First-principles data

saddle point for the gas-phase Sn(OH)₃Cl + H₂O → Sn(OH)₄ + HCl protonolysis reaction, reaction path with spin multiplicity 1 / ωB97X-D3(BJ) / bond-forming H···Cl distance: 1.47 Å / MBO(H···Cl) for the bond being formed: 0.62
gas-phase reaction RhCl₃ + HBr → RhBrCl₂ + HCl / ωB97X-D3(BJ) / H-Cl distance (new bond, second product): 1.28 Å / second-product Mayer bond order for the newly created H–Cl bond: 0.99
gas-phase reaction RuH₂Cl₂ + H₂ → RuH₃Cl + HCl / ωB97X-D3(BJ) / H-Cl distance (new bond, second product): 1.28 Å / second-product Mayer bond order for the newly created H–Cl bond: 0.99
entrance-channel complex of the gas-phase RuCl₄ + H₂O₂ → Ru(OOH)Cl₃ + HCl protolysis, singlet state / ωB97X-D3(BJ) / d(H–Cl) for the bond formed by the reaction: 2.27 Å / Mayer bond order of the new H–Cl bond made by the reaction: 0.07
saddle point for the gas-phase W(NH₂)Cl₅ + NH₃ → W(NH₂)₂Cl₄ + HCl protonolysis reaction, reaction path with spin multiplicity 1 / ωB97X-D3(BJ) / bond-forming H···Cl distance: 1.54 Å / MBO(H···Cl) for the bond being formed: 0.56
saddle point for the gas-phase ReCl₅ + CH₃OH → Re(CH₃O)Cl₄ + HCl protonolysis reaction, on the S = 1 surface / ωB97X-D3(BJ) / bond-forming H···Cl distance: 1.44 Å / MBO(H···Cl) for the bond being formed: 0.68
WCl₅···SiH₃OH reactant complex on the gas-phase pathway to W(OSiH₃)Cl₄ + HCl, doublet; second reactant: a molecular model of a lone silanol, in its smallest model; surface modeled: silica / ωB97X-D3(BJ) / d(H–Cl) for the bond formed by the reaction: 2.74 Å / Mayer bond order of the new H–Cl bond made by the reaction: 0.00